Calculated properties

| Crystal | Space group | System | Functional | Remark | Result |
|---|---|---|---|---|---|
| (001) Ba2GaGeN surface | P2_1/m, monoclinic | Ba termination above Ge | r2SCAN+rVV10 | - | mean in-plane tensile surface stress 0.6 N/m |
| hexagonal La2O3 | P-3m1, trigonal | complex formed by a Ge-for-La substitution and a native O interstitial | r2SCAN | the host may rearrange around Ge_La–O_i(-3) | E(-3/-1) - E_VBM 3.01 eV |
| (021) CoPd surface | Cmcm, orthorhombic | Co termination above Pd | r2SCAN | - | site-projected magnetic moment of the outermost Co atoms 2.17 μB; site-projected magnetic moment of the outermost Pd atoms 0.31 μB |
| rutile GeO2 | P4_2/mnm, tetragonal | complex formed by an As-for-Ge substitution and a Sb-for-Ge substitution | r2SCAN | - | binding energy Eb (positive = bound) for (As_Ge–Sb_Ge)^+2 from As_Ge^+1 + Sb_Ge^+1 -0.34 eV; binding energy Eb (positive = bound) for (As_Ge–Sb_Ge)^0 from As_Ge^-1 + Sb_Ge^+1 0.46 eV |